Computed values

With r2SCAN+rVV10 on r2SCAN geometries, we obtain for mode I cleavage on (100) in tetragonal Pt<sub>2</sub>Si [I4/mmm, no. 139] (cut between atomic planes 1.97 Å apart, with Pt and Si outermost on both sides) (remark: not checked against measurements) a Griffith work of fracture after relaxation in a 1×1 in-plane cell (both fracture surfaces together) of 4.00 J m-2, an ideal work of separation W<sub>sep</sub> to create two unrelaxed surfaces of 4.22 J m-2 and a maximum traction under rigid separation (estimated at the r2SCAN peak-traction opening) of 31.3 GPa.

With PBEsol on rescaled r2SCAN geometries, we obtain for mode I cleavage on (001) in tetragonal TiAl [P4/mmm, no. 123] (L10 structure, cut between atomic planes 2.03 Å apart, with Ti outermost on one side and Al on the other) (remark: not checked against measurements; may be of another magnetic state) a Griffith work of fracture after relaxation in a 1×1 in-plane cell (both fracture surfaces together) of 4.61 J m-2, an ideal work of separation W<sub>sep</sub> to create two unrelaxed surfaces of 4.70 J m-2 and a maximum traction under rigid separation (estimated at the r2SCAN peak-traction opening) of 23.7 GPa.

Calculations on mode I cleavage on (001) in tetragonal MgF<sub>2</sub> [P4<sub>2</sub>/mnm, no. 136] (rutile-type structure, cut between atomic planes 1.52 Å apart, with Mg and F outermost on both sides) with r2SCAN+rVV10 on r2SCAN geometries (remark: not checked against measurements) yield a Griffith work of fracture after relaxation in a 1×1 in-plane cell (both fracture surfaces together) of 2.58 J m-2, an ideal work of separation W<sub>sep</sub> to create two unrelaxed surfaces of 3.20 J m-2 and a maximum traction under rigid separation (estimated at the r2SCAN peak-traction opening) of 22.4 GPa.

With r2SCAN+rVV10 on r2SCAN geometries, we obtain for mode I cleavage on (10-11) in hexagonal SiC [P6<sub>3</sub>mc, no. 186] (4H polytype, cut between atomic planes 0.48 Å apart, with Si outermost on one side and C on the other) (remark: not checked against measurements; may depend on the slab's thickness) a Griffith work of fracture after relaxation in a 1×1 in-plane cell (both fracture surfaces together) of 7.13 J m-2 and an ideal work of separation W<sub>sep</sub> to create two unrelaxed surfaces of 8.71 J m-2.

Calculations on cleavage fracture on a (111) plane decorated with Cu_Ag substitutional defects in cubic Ag [Fm-3m, no. 225] (3.42 Cu per nm² or 1 per 4 primitive cells of the plane, neutral cell, cut between atomic planes 2.37 Å apart) with r2SCAN+rVV10 on r2SCAN geometries (remark: not checked against measurements) yield a relaxed work of separation W<sub>sep</sub> (both surfaces combined) of 2.47 J m-2.

With HSE06 on r2SCAN geometries, we obtain for mode I cleavage on (110) in cubic MgO [Fm-3m, no. 225] (with a stepped cut in a cell of 4.20 × 5.93 Å) (remark: not checked against measurements) a relaxed work of separation W<sub>sep</sub> for the lowest-energy structure found with r2SCAN (both surfaces combined) of 3.43 J m-2.

Calculations on mode I cleavage on (110) in cubic RuSi [Pm-3m, no. 221] (cut between atomic planes 2.06 Å apart, with Ru and Si outermost on both sides) with r²SCAN (remark: not checked against measurements) yield a Griffith work of fracture after relaxation in a 1×1 in-plane cell (both fracture surfaces together) of 3.34 J m-2, an ideal work of separation W<sub>sep</sub> to create two unrelaxed surfaces of 3.68 J m-2, a theoretical cohesive strength for rigid-block separation of 31.0 GPa, an opening displacement at peak traction of 0.37 Å and an unrelaxed cleavage energy per broken bond of 0.34 eV.

With r2SCAN+rVV10 on r2SCAN geometries, we obtain for mode I cleavage on (100) in cubic TaC [Fm-3m, no. 225] (cut between atomic planes 2.23 Å apart, with Ta and C outermost on both sides) (remark: not checked against measurements) a Griffith work of fracture after relaxation in a 1×1 in-plane cell (both fracture surfaces together) of 4.00 J m-2, an ideal work of separation W<sub>sep</sub> to create two unrelaxed surfaces of 4.93 J m-2 and a maximum traction under rigid separation (estimated at the r2SCAN peak-traction opening) of 38.8 GPa.

Calculations on mode I cleavage on (100) in tetragonal MoSi<sub>2</sub> [I4/mmm, no. 139] (C11b structure, cut between atomic planes 1.60 Å apart, with Mo and Si outermost on both sides) with r²SCAN (remark: not checked against measurements) yield a Griffith work of fracture after relaxation in a 1×1 in-plane cell (both fracture surfaces together) of 5.65 J m-2, an ideal work of separation W<sub>sep</sub> to create two unrelaxed surfaces of 5.94 J m-2, a theoretical cohesive strength for rigid-block separation of 42.8 GPa, an opening displacement at peak traction of 0.6 Å and an unrelaxed cleavage energy per broken bond of 0.77 eV.

Calculations on mode I cleavage on (110) in cubic Mo [Im-3m, no. 229] (cut between atomic planes 2.23 Å apart) with r²SCAN (remark: not checked against measurements) yield a Griffith work of fracture after relaxation in a 1×1 in-plane cell (both fracture surfaces together) of 6.02 J m-2, an ideal work of separation W<sub>sep</sub> to create two unrelaxed surfaces of 6.20 J m-2, a theoretical cohesive strength for rigid-block separation of 39.3 GPa, an opening displacement at peak traction of 0.6 Å and an unrelaxed cleavage energy per broken bond of 0.68 eV.

Calculations on cleavage through a sheet of Li on Co sites in the (0001) plane of Co [P63/mmc] (4.78 Li per nm² or 1 per 4 primitive cells of the plane, neutral cell, cut between atomic planes 1.98 Å apart) with r2SCAN on rescaled PBEsol geometries (remark: not checked against measurements) yield a relaxed work of separation W<sub>sep</sub> (both surfaces combined) of 3.70 J m-2.

With PBEsol on rescaled r2SCAN geometries, we obtain for cleavage through a sheet of Au on Cu sites in the (111) plane of Cu [Fm-3m] (4.52 Au per nm² or 1 per 4 primitive cells of the plane, neutral cell, cut between atomic planes 2.06 Å apart) (remark: not checked against measurements) a relaxed work of separation W<sub>sep</sub> (both surfaces combined) of 2.89 J m-2.

With r2SCAN+rVV10 on r2SCAN geometries, we obtain for cleavage on the (211) plane of BaF2 [Fm-3m] (fluorite-type structure, cut between atomic planes 1.26 Å apart, with Ba and F outermost on both sides) (remark: not checked against measurements) a Griffith work of fracture after relaxation in a 1×1 in-plane cell (both fracture surfaces together) of 1.278 J m-2, an ideal work of separation W<sub>sep</sub> to create two unrelaxed surfaces of 2.13 J m-2 and a maximum traction under rigid separation (estimated at the r2SCAN peak-traction opening) of 10.0 GPa.

Calculations on cleavage fracture on a (110) plane decorated with Sn_Fe substitutional defects in cubic Fe [Im-3m, no. 229] (4.55 Sn per nm² or 1 per 4 primitive cells of the plane, neutral cell, cut between atomic planes 1.97 Å apart) with r2SCAN+rVV10 on rescaled PBEsol geometries (remark: not checked against measurements) yield a relaxed work of separation W<sub>sep</sub> (both surfaces combined) of 4.32 J m-2.

With r2SCAN+rVV10 on r2SCAN geometries, we obtain for mode I cleavage on (111) in cubic CoSi<sub>2</sub> [Fm-3m, no. 225] (fluorite-type structure, cut between atomic planes 1.53 Å apart, with Si outermost on both sides) (remark: not checked against measurements) a Griffith work of fracture after relaxation in a 1×1 in-plane cell (both fracture surfaces together) of 3.84 J m-2, an ideal work of separation W<sub>sep</sub> to create two unrelaxed surfaces of 3.95 J m-2 and a maximum traction under rigid separation (estimated at the r2SCAN peak-traction opening) of 32.4 GPa.

Calculations on cleavage on the (0001) plane of Ti [P63/mmc] (cut between atomic planes 2.32 Å apart) with PBEsol on rescaled r2SCAN geometries (remark: not checked against measurements; may be of another magnetic state; in r2SCAN the structure is unstable, or nearly so, even before it's strained) yield a Griffith work of fracture after relaxation in a 1×1 in-plane cell (both fracture surfaces together) of 4.36 J m-2, an ideal work of separation W<sub>sep</sub> to create two unrelaxed surfaces of 4.55 J m-2 and a maximum traction under rigid separation (estimated at the r2SCAN peak-traction opening) of 23.2 GPa.